DFT results

With TASK, we obtain for an O vacancy with added NH near the interface of amorphous SiO2 on amorphous InGaZnO4 (model 2) (1.7 Å into the amorphous SiO2 from interface 1) (remark: one site in one model; one charge is only metastable; the same calculation in HSE06 missed its lab check) a transition level above valence band of amorphous InGaZnO4 (+2/+1) of -0.16 eV, a transition level above valence band of amorphous InGaZnO4 (+2/0) of -0.33 eV and a transition level above valence band of amorphous InGaZnO4 (+1/0) of -0.49 eV.